Calculated properties

harmonic transition-state theory on r2SCAN+rVV10//rev-vdW-DF2 run on reaction Ir(MeCp)(cod)* → Ir(cyclo[CCH2CH2CHCHCH2CH2CH])(MeCp)* + H* on Ir(100), cod: 1,5-cyclooctadiene (remark: the same calculation in rev-vdW-DF2 missed its lab check on barriers; an adsorbate's ring lies on the surface, and has nearly left its metal) finished: log10 of the backward rate constant in s⁻¹ (300 °C, per site at unit coverages) = -23.7
HSE06 on r2SCAN geometries run on amorphous In-Zn oxide (In:Zn = 1:2), O atom (bonded to 1 In and 3 Zn; 3.42 Å from the defect) at an O vacancy (charge 0; the missing O was bonded to 2 In and 2 Zn; nearest metals Zn at 2.1 Å, Zn at 2.2 Å, In at 2.3 Å, In at 2.6 Å and Zn at 3.3 Å) (remark: such values missed their lab check; a learned potential made the glass) finished: quadrupole coupling C_Q of ¹⁷O = 1.66 MHz
r2SCAN+rVV10 run on Si0.5Ge0.5(100)-(2×1), with one Cl on each dimer atom, etch step (*Ge)(*Si)SiCl2 + Cl(g) → (*Ge)SiCl3 + *Si• (Cl• breaking the Si-Si back bond; once the site has reacted with 1 Cl2), 1.22 nm² cell (remark: includes the strain of a crowded layer; one random arrangement of the alloy; the path was followed in a higher electronic state) finished: length of the new Si-Cl bond in the product = 2.05 Å
HSE06 on r2SCAN geometries run on AlN (P63mc), P on N's site at the threading mixed (a+c) dislocation, Burgers vector 1/3⟨11-23⟩, line along [0001], glide plane (1-100), lowest core structure found, one defect per 10.0 Å of line (remark: the same calculation in r2SCAN missed its lab check in Si; may not be converged with the cell's size) finished: binding energy to the dislocation (positive if they attract, charge 0) = 2.79 eV
G0W0@ωB97X-D3(BJ)//ωB97X-D3(BJ) run on gaseous CHFCl2, name: dichlorofluoromethane (remark: not checked against measurements) finished: binding energy of occupied level 8 (counted from the highest, with levels of like energy grouped) = 22.4 eV, binding energy of occupied level 9 (counted from the highest, with levels of like energy grouped) = 25.9 eV, binding energy of occupied level 10 (counted from the highest, with levels of like energy grouped) = 28.4 eV, binding energy of occupied level 11 (counted from the highest, with levels of like energy grouped) = 39.2 eV
optB88-vdW//rev-vdW-DF2 run on the reaction SiH2Cl2* → SiHCl2* + H* on Si-terminated tetragonal WSi2(112) precovered with 9.6 CO per nm², 1.24 nm² cell (remark: the same calculation in rev-vdW-DF2 missed its lab check on clean surfaces' barriers; the layer has a lower arrangement that the search missed; the surface itself rearranges; counts from the reactant's rearranged layer; the top may be too high, as its layer is in a higher form than the reactant's; the search may have missed a lower arrangement of the layer; may include a further rebuilding of the surface; the layer is metastable; only an estimate, as no saddle converged) finished: energy of the transition state relative to the gas-phase reactant = 1.61 eV
ωB97X-D3(BJ) run on complex of Zr(N(CH₃)₂)3(NH₂NH) with HN(CH₃)₂ formed in the gas-phase protolysis of Zr(N(CH₃)₂)4 by N₂H₄, singlet finished: H-N distance (bond that the reaction forms) = 1.01 Å, H-N Mayer bond order (bond that the reaction forms) = 0.94
transition-state theory with Eckart tunneling on PW6B95-D3(BJ)//ωB97X-D3(BJ) run on homogeneous gas-phase protolytic reaction between MoOCl₄ and HBr producing MoOBrCl₃ and HCl (remark: the same calculation in ωB97M-V missed its lab check on rates) finished: log10 of the rate constant in cm³ molecule⁻¹ s⁻¹ (100 °C, high-pressure limit) = -18.6, log10 of the rate constant in cm³ molecule⁻¹ s⁻¹ (200 °C, high-pressure limit) = -17.5, log10 of the rate constant in cm³ molecule⁻¹ s⁻¹ (300 °C, high-pressure limit) = -16.7, log10 of the rate constant in cm³ molecule⁻¹ s⁻¹ (400 °C, high-pressure limit) = -16.1